{"formula": "surface obtained by adding 13.5 F atoms per nm² to pristine Si(100) with tilted dimers in p(2×2) order", "case": "one impact of a neutral 15 eV Ar atom, incidence angle 0° from the normal, aiming point displaced 0.1 Å from the centre of the widest gap between the outermost atoms, closest approach of the incident line 1.44 Å to F 0.5 Å down and 0.89 Å to Si 3.5 Å down from the top, substrate temperature 0 K, at the moment of largest force on the projectile", "xc": "RPBE on r2SCAN geometries", "remark": "not checked against measurements; one trajectory, not a mean", "potential energy relative to the slab at rest and the projectile at infinity [eV]": 10.17}